Calculated properties

hexagonal RbBeAs (#194) by PET-OMAD-S (machine-learned potential) => average volume per atom 23.8 Å³/atom
trigonal PbSn2S3 (#164), keeping the PbSn2Se3 lattice by GGA-PBEsol => softest optical mode frequency at q = 0 (negative if unstable) -97.49 cm^-1